Computed values

When an unsupported 5-cation-layer (111) slab cleaved from ferroelectric o-Hf$_{0.5}$Zr$_{0.5}$O$_2$ (Pca21) (polar c axis, alternating Hf/Zr planes, 4 × (O → 2 F) per 45 Å² surface cell on each side) is calculated with r2SCAN+rVV10 (remark: not checked against measurements), the E$_{vac}$ at the face with positive polarisation charge referenced to E$_{vac}$ at the face with negative polarisation charge is -0.50 eV and the ionisation energy minus that of the adsorbate-free film (taken from the bulk valence band edge, mean of both sides) is 1.48 eV.